crystal & method & interface energy [J/m²] \\
\hline
Cu/ZnSe(110) stack & r2SCAN meta-GGA & 1.22 \\
Cd on AlSb(110) & r2SCAN meta-GGA & 0.505 \\